First-principles data

With DD-PBE0 on HSE06 geometries, we obtain for a substitutional Mg impurity in diamond cubic Si (charge +1, spin 3/2, about Td symmetry, nucleus: Si with 4 Si at 2.35 to 2.36 Å, 7.73 Å from the atom with the most spin, mean of 12 alike) (remark: the isotropic part lacks core polarization) a Fermi-contact hyperfine coupling a for silicon-29 of -1.51 MHz and an axial component b of the ²⁹Si hyperfine tensor (A∥ = a + 2b) of -0.80 MHz.